DFT results

| compound | space group | case | theory | remark | result |
|---|---|---|---|---|---|
| the reaction Si3H8* → SiH3SiH2* + SiH3* on Si-terminated NiSi2(111) precovered with 5.2 CH2CHCH2 per nm² | - | 1.15 nm² cell | r2SCAN+rVV10//rev-vdW-DF2 | not checked against measurements; the surface itself rearranges; the layer rearranges into a higher form than its reference, and a lower one may exist; the layer has a lower arrangement that the search missed; the search may have missed a lower arrangement of the layer | ΔE_rxn (species adsorbed separately) 0.00 eV |
| α-cristobalite SiO2(101) with a single-silanol density of 4.9 nm⁻² | - | band of the Si-O stretch of OH bonded to Hf and Si (one mode per cell) at the reacting site before the step O-HfCl(OH)2* + H2O → O-Hf(OH)3* + HCl (earlier: HfCl4 binds at O-H and loses Cl as HCl, then H2O replaces the grafted group's Cl with OH, releasing HCl (twice)), 1.6 nm² cell | r2SCAN+rVV10 | such values missed their lab check in r2SCAN+rVV10 | harmonic vibrational wavenumber ν̃ 840 1/cm; ν̃_harm with H replaced by ²H 855 1/cm |
| ScF3(100) at its sixfold site | - | ligand transfer F* + HCl → Cl* + HF, which hands Cl to a top Sc atom (originally bonded to 6 F), 1.62 nm² cell | ωB97M-V//r2SCAN+rVV10 | r2SCAN+rVV10 missed its lab check on barriers; a barrierless path may exist; a higher saddle may lie on the way; a lower path may exist | barrier height measured from the adsorbed state 0.11 eV; ETS − E_separated reactants -0.30 eV; backward barrier from the adsorbed product state 0.75 eV |
| Ga2O3 in the amorphous state | - | mean spectrum of 8 random O atoms, defect-free, quenched sample 8, 1 eV broadening, energy scale calibrated to ZnO's measured peak | r2SCAN with a full core hole | not checked against measurements; a learned potential made the glass | X-ray absorption cross-section σ at O K-edge peak 1 of 2 1.14 Mb; O K-edge XAS peak cross-section (peak 2 of 2) 0.76 Mb |
| amorphous Si4O5N2 | - | reaction Si-N + HCl → Si-Cl + H-N of one molecule with one Si-N bond, at one 1.71 Å bond picked as typical, with the attacked Si bonded to 1 O and 3 N, and the leaving N to 3 Si at angles of 113° and 119° to the bond | PBE0-D3(BJ) on r2SCAN+rVV10 geometries | barely checked against measurements; a learned potential made the glass; probably about 0.2 eV too low, to judge by coupled cluster on molecules; the highest of 2 saddles; the attacked bond doesn't fully break | transition state energy ETS (referenced to the free gas and pristine glass) 1.37 eV; ETS − E(lowest state of the molecule beside the bond) 1.32 eV |
| niobium mononitride | P-6m2, no. 187 | vacancy-mediated migration of titanium, on Nb's site, paired with a vacancy of Nb | RPBE on r2SCAN geometries | not checked against measurements; activation energies built on it missed their lab check | Em in the (001) plane 2.79 eV; upper bound on the 3D migration barrier 3.22 eV; maximum saddle-point energy of the dopant-moving jumps, with the lowest dopant–vacancy pair as zero 2.22 eV |
| non-crystalline Ga-Zn oxide of metal composition Ga:Zn = 1:1 | - | Zn atom (bonded to 4 O; 3.91 Å from the defect) at interstitial H (charge +1; as a hydroxyl; nearest metals Ga at 2.4 Å, Zn at 2.6 Å, Ga at 3.2 Å, Zn at 3.4 Å and Zn at 3.6 Å) | HSE06 on r2SCAN geometries | such values missed their lab check; a learned potential made the glass; includes a lasting rearrangement of the glass | ⁶⁷Zn quadrupole coupling constant (C_Q) -21.1 MHz |
| normal spinel magnesium aluminum oxide | - | phosphorus in an interstitial position, in the growth that favours it most, with chemical potentials relative to the elements of 0 eV for P | r2SCAN with HSE06 band edges | a lower state may be missing; the guest may have taken a host atom's site; not converged with the cell's size; not checked against measurements | defect formation energy ΔHD,q (q = -3, EF = EV) 24.56 eV |